Calculated properties

PET-MAD-S 1.6 (machine-learned potential) gives the Au8In (1 0 0) surface (C2/m) (4.3-Å-thick slab) a γ_surf of 1.06 J m-2. hybrid DFT (HSE06) predicts that a germanium-for-tin substitution (Ge_Sn) in In3Sn (P4/mmm) (1 out of 8) has a substitution energy of 0.47 eV. AM05 gives the Pt2AgB (1 1 0) surface (P2_1/m) (12.5-Å-thick slab) an E_vac − E_F of 4.88 eV. DFT-PBEsol gives a gallium-for-iron substitution (Ga_Fe) (site 1 of 6) in Fe11Co (P-6m2) (2.27% Ga-doped) (remark: doubtful: the cells may be in different spin or electronic states, so their differences needn't come from the stated change) a cell parameter a of 2.439 Å, a unit cell dimension c of 23.36 Å, an avg. dopant–NN distance (12 neighbors) of 2.464 Å and a relative change in volume per atom of 2.123 %. hybrid DFT (HSE06) predicts that a manganese-for-titanium substitution (Mn_Ti) in TiZnIn2 (P4/mmm) (12.5% Mn-doped) (remark: doubtful) has a net magnetic moment of the simulation cell (spin only) of 4.644 μB. hybrid DFT (HSE06) predicts that Hf3MoC4 (P-1) has a mean density of states in a window of roughly ±0.4 eV centred on E_F of 0.259 states/eV per atom. DFT (LDA) predicts that a neutral palladium-on-copper antisite defect (Pd_Cu) in Y4Pd3Cu (Pmm2) (32-atom supercell, elemental reference states) (remark: doubtful: it includes the strain energy of another functional's geometry) has an E_form of -1.49 eV. DFT-PBEsol predicts that a scandium-for-hafnium substitution (Sc_Hf) (site 2 of 2) in Hf3Ta4C7 (P-1) (1 out of 6) has a substitution energy of 0.22 eV. DFT-PBEsol predicts that a germanium-for-phosphorus substitution (Ge_P) (next to 4 Ga) in InGa2P2Sb (Imm2) (1 out of 10) has a substitution energy of 0.70 eV. hybrid DFT (HSE06) gives Sn3SiGe4C8 (Fmm2) a theoretical band-gap energy of 2.20 eV. r2SCAN+SOC gives the MgScPtAu (1 1 0) surface (F-43m) (6.9-Å-thick slab) a theoretical band-gap energy of 0.00 eV. DFT (r2SCAN) predicts that a neutral barium vacancy (V_Ba) in Ba2Ir3AgSn4 (P-4m2) (calculated in a cell of 30 atoms) has an average outward breathing displacement of the defect's nearest neighbours of -0.040 Å and a largest displacement of a host atom of 0.124 Å. DFT-PBEsol predicts that the Sr2MgNiIn6 (10-10) surface (P-3m1) (6.0-Å-thick slab) (remark: doubtful) has a mean density of states in a window of roughly ±0.2 eV centred on E_F of 0.665 states/eV per atom. OFR2 predicts that a titanium-for-scandium substitution (Ti_Sc) (next to 4 Pt and 4 Rh) in Sc3Rh2Pt (P4/mmm) (16.7% Ti-doped) has a mean density of states in a window of roughly ±0.4 eV centred on E_F of 0.701 states/eV per atom. v2-sregTM gives Y3CBi (P4/mbm) a theoretical band-gap energy of 0.00 eV. r2SCAN+D3(BJ) predicts that NbVMo2Se6Te2 (Imm2) has a V/N of 22.4 Å³/atom.